Simulation summary

clean TiN(100) surface, MoCl5 adsorbed on a full inhibitor layer of butylamine (bound by BuNH2 → C4H10N* + ½ H2; 5.6 per nm²), 1.78 nm² surface unit cell, gas-phase pressure of 10 Pa
functional: transition-state theory on r²SCAN+rVV10
remark: not checked against measurements; the adsorbed precursor is ionized, so this holds only at about one per cell; with estimated vibrations
log10 of the equilibrium fractional coverage by the intact molecule at 400 °C, ignoring reactions: -1.8

amorphous SiO₂ film surface with an areal OH density of 4.1/nm², HfCl4 adsorbed on a full inhibitor layer of 1,2,4-triazole (bound by triazole + OH* → C2H2N3* + H2O; 3.4 per nm²), less one molecule per cell,, 1.45 nm² surface unit cell, gas-phase pressure of 10 Pa
functional: transition-state theory on ωB97M-V//r²SCAN+rVV10
remark: not checked against measurements; one patch of a glass that a learned potential made; the slab has a lower form; with estimated vibrations
log10 of the equilibrium fractional coverage by the intact molecule at 250 °C, ignoring reactions: 0.0

clean Cu(111), bis(cyclopentadienyl)cobalt adsorbed on a full inhibitor layer of butanethiol (bound by BuSH → C4H9S* + ½ H2; 6.1 per nm²), 1.48 nm² surface unit cell, gas-phase pressure of 10 Pa
functional: transition-state theory on optB88-vdW//r²SCAN+rVV10
remark: not checked against measurements; with estimated vibrations
log10 of the equilibrium fractional coverage by the intact molecule at 250 °C, ignoring reactions: -8.5

amorphous Si₃N₄ surface with 4.3 NH₂ nm⁻² and 4.3 NH nm⁻², isopropoxodimethylaluminium adsorbed, 1.16 nm² surface unit cell, gas-phase pressure of 10 Pa
functional: transition-state theory on optB88-vdW//r²SCAN+rVV10
remark: not checked against measurements; one patch of a glass that a learned potential made; the slab has a lower form
log10 of the equilibrium fractional coverage by the intact molecule at 250 °C, ignoring reactions: 0.0

amorphous Al₂O₃ film surface with an areal OH density of 7.2/nm², Si2H6 adsorbed, 1.11 nm² surface unit cell, gas-phase pressure of 10 Pa
functional: transition-state theory on r²SCAN+rVV10
remark: not checked against measurements; includes a surface proton's move; one patch of a glass that a learned potential made; the slab has a lower form
log10 of the equilibrium fractional coverage by the intact molecule at 250 °C, ignoring reactions: -6.3

clean W(110), Mo(CO)6 adsorbed on a full inhibitor layer of acetic acid (bound by AcOH → C2H3O2* + ½ H2; 7.4 per nm²), 1.48 nm² surface unit cell, gas-phase pressure of 10 Pa
functional: transition-state theory on rev-vdW-DF2//r²SCAN+rVV10
remark: not checked against measurements; with estimated vibrations
log10 of the equilibrium fractional coverage by the intact molecule at 250 °C, ignoring reactions: -10.4

clean Mo(110), MoO2Cl2 adsorbed on a full inhibitor layer of (diethylamino)trimethylsilane (bound by SiMe3(NEt2) → C4H10N* + SiC3H9*; 1.3 per nm²), 1.54 nm² surface unit cell, gas-phase pressure of 10 Pa
functional: transition-state theory on rev-vdW-DF2//r²SCAN+rVV10
remark: not checked against measurements; with estimated vibrations
log10 of the equilibrium fractional coverage by the intact molecule at 400 °C, ignoring reactions: -7.4

amorphous HfO2 with 6.7 OH per nm², HfCl4 adsorbed on a full inhibitor layer of butanethiol (bound by BuSH + OH* → C4H9S* + H2O; 3.3 per nm²), less one molecule per cell,, 1.19 nm² cell, gas at 10 Pa
functional: transition-state theory on HSE06-D3(BJ)//r²SCAN+rVV10
remark: not checked against measurements; one patch of a glass that a learned potential made; with estimated vibrations
log10 of the equilibrium fractional coverage by the intact molecule at 250 °C, ignoring reactions: 0.0